Simulation summary

SevenNet-l3i5 (machine-learned potential) predicts that Ta6Mo in #139 has a V/N of 17.9 Å³ per atom.